* hydroxylated monoclinic HfO2(-111) slab carrying 2.3 bridging and 2.3 terminal OH groups per square nanometer, band of the torsion of OH bonded to Hf (3 modes per cell), in-plane cell area of 1.3 nm²: r2SCAN+rVV10 (remark: such values missed their lab check in r2SCAN+rVV10) harmonic wavenumber of the band's lowest mode 527 cm-1, harmonic wavenumber of the band's highest mode 533 cm-1
* otherwise H-covered Si(110), band of the bend of SiH bonded to Ge and two Si (2 modes per cell) at the reacting site after the step Cl* + H* → HCl(g) (at two bonded surface atoms (Ge-Cl and Ge-H)), 1.3 nm² cell: r2SCAN+rVV10 (remark: the product may have lower forms) harmonic wavenumber of the band's lowest mode 609 cm-1, harmonic wavenumber of the band's highest mode 642 cm-1
* Ge(001)-2×1 with all other surface sites capped by H, band of the antisymmetric deformation of SiH3 bonded to Ge (4 modes per cell) at the reacting site after the step Si2H6(g) → SiH3* + SiH3* (at the two atoms of one dimer (bare Ge and bare Ge)), in-plane cell area of 2.6 nm²: r2SCAN+rVV10 (remark: the product may have lower forms) harmonic wavenumber of the band's lowest mode 935 cm-1, harmonic wavenumber of the band's highest mode 941 cm-1
* OH-terminated amorphous SiO2 (4.1 OH nm⁻²), band of the rock of CH3 bonded to C (the 2nd highest in wavenumber of 3 such; 3 modes per cell) at the reacting site before the step O-H* + O-Hf(NEtMe)3* → (O)2Hf(NEtMe)2* + HNEtMe (earlier: Hf(NEtMe)4 binds at O-H and loses NEtMe as HNEtMe), in-plane cell area of 1.5 nm²: r2SCAN+rVV10 (remark: such values missed their lab check in r2SCAN+rVV10; one small patch, and a learned potential made the glass) harmonic wavenumber of the band's lowest mode 885 cm-1, harmonic wavenumber of the band's highest mode 899 cm-1
* β-Si3N4(0001) with surface densities of 6.0 nm⁻² for NH2 and 6.0 nm⁻² for NH, band of the antisymmetric C-H stretch of CH3 bonded to N (2 modes per cell) at the reacting site after the step N-H* + SiMe3(NMe2) → N-SiMe2(NMe2)* + CH4, in-plane cell area of 1.5 nm²: r2SCAN+rVV10 (remark: such values missed their lab check in r2SCAN+rVV10; the product may have lower forms) harmonic wavenumber of the band's lowest mode 3099 cm-1, harmonic wavenumber of the band's highest mode 3107 cm-1, harmonic wavenumber (as seen by a field normal to the surface) 3107 cm-1, harmonic wavenumber (as seen by a field parallel to the surface) 3102 cm-1
* AlN(10-10) with all Al on-top sites singly occupied by NH2 and all N on-top sites by H, band of the twist of CH2 bonded to C and N (3 modes per cell) at the reacting site after the step N-H* + Hf(NEtMe)4 → N-Hf(NEtMe)3* + HNEtMe, in-plane cell area of 0.9 nm²: r2SCAN+rVV10 (remark: noisy force constants; the product may have lower forms) harmonic wavenumber of the band's lowest mode 1293 cm-1, harmonic wavenumber of the band's highest mode 1327 cm-1
* GaN(0001), with OH on three in four of the top Ga atoms and H2O on the rest, band of the O-H stretch of hydrogen-bonded OH2 bonded to Ga (the 4th highest in wavenumber of 5 such; 2 modes per cell), 1.0 nm² cell: r2SCAN+rVV10 (remark: the slab has an unscreened polarization field) harmonic wavenumber of the band's lowest mode 2786 cm-1, harmonic wavenumber of the band's highest mode 2796 cm-1
* hydrogen-terminated Si0.5Ge0.5(100) (2×1 reconstruction, one hydrogen atom at each end of every dimer), band of the symmetric C-H stretch of CH3 bonded to N (6 modes per cell) at the reacting site after the step Si-H* + Hf(NMe2)4 → Si-Hf(NMe2)3* + HNMe2, in-plane cell area of 1.2 nm²: r2SCAN+rVV10 (remark: one random arrangement of the alloy; the product may have lower forms) harmonic wavenumber of the band's lowest mode 2917 cm-1, harmonic wavenumber of the band's highest mode 2946 cm-1, harmonic wavenumber (as seen by a field normal to the surface) 2942 cm-1, harmonic wavenumber (as seen by a field parallel to the surface) 2937 cm-1